pristine molybdenum (110) substrate, surface Mo atom (bonded to H and 10 Mo, and to Si of the adsorbate; level with the adsorbate-free surface's top heavy atom; one of 4 alike) beside the adsorbed product of the step Si2H6 → SiH3* + SiH3*, coverage 0.89 × 10¹⁴ cm⁻² | r2SCAN ΔSCF on r2SCAN+rVV10 geometries (remark: its lab check passed, but had no case like this; the product may have lower forms) | E$_B$(Mo 3d5/2) (E$_F$ = 0, calibrated to one experimental line) 227.65 eV | XPS chemical shift of Mo 3d5/2 from the substrate component -0.24 eV | Mo 3d5/2 initial-state shift vs. the substrate line -0.21 eV | final-state component of the Mo 3d5/2 CLS (referenced to the substrate line) -0.03 eV